monoclinic Al1 Li4 O6 Ru1 (No. 5) / r²SCAN / electron effective mass 6.50 mₑ
orthorhombic Cs1 Cu1 O2 Rb2 (No. 58) / r2SCAN+rVV10 / electron effective mass 0.56 mₑ
monoclinic Ag2 Nb1 O6 P1 (No. 12) / r²SCAN / electron effective mass 0.71 mₑ
C28H36S2 (P-1) / r2SCAN+rVV10 / electron effective mass 3.20 mₑ
triclinic Na2 O8 Pd1 Se2 (No. 2) / r²SCAN / electron effective mass 7.40 mₑ
monoclinic Br6 Pb2 Sr1 (No. 12) / r2SCAN+rVV10 / electron effective mass 0.57 mₑ
monoclinic Ac2 Ca1 Co1 O6 (No. 14) / r2SCAN+U / electron effective mass 13.00 mₑ
orthorhombic Mn1 Sc1 Te3 Tl1 (No. 63) / r2SCAN+rVV10 / electron effective mass 2.00 mₑ
tetragonal Be1 Cd1 O2 (No. 122) / r²SCAN / electron effective mass 0.35 mₑ
orthorhombic At2 Br1 Rb3 (No. 71) / r2SCAN+rVV10 / electron effective mass 0.31 mₑ
monoclinic Ce1 Cu2 S5 Sr2 (No. 12) / r²SCAN / electron effective mass 20.00 mₑ
triclinic C₇H₁₄N₄O₃ (No. 2) / r2SCAN+rVV10 / electron effective mass 2.40 mₑ
triclinic C₂₀H₂₀N₂O₈ (No. 2) / r2SCAN+rVV10 / electron effective mass 3.60 mₑ
trigonal Ac1 Fe1 O6 Pt1 (No. 149) / r2SCAN+U / electron effective mass 29.00 mₑ
Sr3La2UAs6 (C2/m) / r2SCAN+rVV10 / electron effective mass 23.00 mₑ
hexagonal Ba3 Ir1 Li1 O9 Ru1 (No. 186) / r²SCAN / electron effective mass 2.40 mₑ